Computed values

| Formula | Symmetry | Functional | Result |
|---|---|---|---|
| Ce3Si | Pm-3m | DFT (r2SCAN) | volume 24.6 Å³ per atom |
| Rb3CuZrS4 | P2/c | DFT (r2SCAN) | volume 31.8 Å³ per atom |
| Ba2SrF6 | P-3m1 | DFT (r2SCAN) | density 4.72 g/cm³; energy above competing phases 14 meV/atom; cohesive energy 5.43 eV/atom |
| RhNb3Se6 | P6322 | DFT (r2SCAN) | formation energy -0.92 eV per atom |